First-principles data

crystal  space group  case  theory  remark  result
HfZr2Rh3  Immm  (010) surface, 8.7 Å slab  DFT (PBEsol)  -  γ_surf 2.18 J m⁻²
Sr2Pt4AlSi3  P-4m2  neutral Al antisite on the Sr site (AlSr), calculated in a cell of 30 atoms  hybrid DFT (HSE06)  -  DOS within ~0.4 eV of EF 0.376 states/eV per atom
RuIr7  Fm-3m  neutral Ir vacancy (VIr) (next to 12 Ir), 32-atom cell, Ir-rich growth conditions  OFR2  doubtful: it includes the strain energy of another functional's geometry  E_form 1.85 eV
La6IrRhO14  C2/m  -  hybrid DFT (HSE06)  doubtful  formation energy -2.67 eV per atom
CoPt4  I4/m  (110) surface, 4.3 Å slab  hybrid DFT (HSE06)  doubtful  vacuum work function 5.14 eV
TaSe2  C2/m  -  r²SCAN+D3(BJ)  -  average bond length from Se to its 3 closest atoms 2.597 Å
Cs2AgCuO4  Amm2  -  DFT (PBEsol)  -  bulk modulus B0 31 GPa
Ti2NbAl3  P-3m1  -  DFT (r2SCAN)  -  DOS within ~0.2 eV of EF 0.597 states/eV per atom
Hf2MoWO10  Pm  -  DFT (r2SCAN)  -  formation energy -2.79 eV per atom
MgCu4Bi  F-43m  -  r²SCAN+rVV10  -  formation energy 0.01 eV per atom
Sc3SiSe2  C2/c  -  DFT (PBEsol)  -  θD from elastic constants 431.2 K
PtCoO2  R-3m  Si replacing Co (SiCo), substituted fraction x = 1/7  DFT (r2SCAN)  -  substitution energy E_sub -2.74 eV
zinc-blende CdSe  -  Sn replacing Cd (SnCd), substituted fraction x = 1/16  MACE-MPA-0 (machine-learned potential)  -  substitution energy E_sub 1.11 eV
Ir3Co  Imm2  (100) surface, 5.4 Å slab  DFT (PBEsol)  -  DOS within ~0.2 eV of EF 1.653 states/eV per atom; spin polarization near the Fermi level -12.44 %; largest atomic spin magnetic moment 1.736 μB
Ni3Cu7  C2/m  (010) surface, 3.5 Å slab  DFT (PBEsol)  -  vacuum work function 4.98 eV
CdGa2GeN4  I-42m  -  rSCAN  -  average volume per atom 12.2 Å3/atom
beta-cristobalite SiO2  I-42d  Ir replacing Si (IrSi), Ir doping level: 12.5%  DFT (PBEsol)  -  total magnetic moment per cell 1 μB; largest atomic spin magnetic moment 0.453 μB
BaMg2Au  Cmcm  (001) surface, 16.8 Å slab  BEEF-vdW  -  vacuum work function 3.37 eV
Mn5FeCo6  Cmmm  (010) surface, 6.0 Å slab  PET-OMat-S (machine-learned potential)  -  γ_surf 2.46 J m⁻²
K2PdNiH6  P-3m1  Cu substituting for Ni, 1 in 6  MS-PBEl  doubtful: it includes the strain energy of another functional's geometry  substitution energy E_sub 0.76 eV
Ca2Ru3O8  C2/m  (110) surface, 5.0 Å slab  DFT (r2SCAN)  -  vacuum work function 3.91 eV
Cd3Zn3TeS3Se2  Cm  neutral Cd vacancy (VCd) (next to 1 S and 3 Se), calculated in a cell of 36 atoms  hybrid DFT (HSE06)  -  calculated width of the largest electronic gap close to EF 1.901 eV; calculated HOMO-LUMO energy gap ΔEHL 0.000 eV
NaN3  R-3m  (10-10) surface, 10.5 Å slab  hybrid DFT (HSE06)  -  γ_surf 0.41 J m⁻²
V2Rh3  Immm  (001) surface, 13.7 Å slab  DFT (r2SCAN)  -  average nearest-neighbour interatomic distance 2.564 Å; geometric slab thickness excluding atomic radii 12.24 Å; minimum atomic pair distance r_min 2.546 Å